compound  symmetry  functional  density of states within about 0.2 eV of the Fermi level [states/eV per atom]
Ni3Al4  C2/m  RPBE  0.510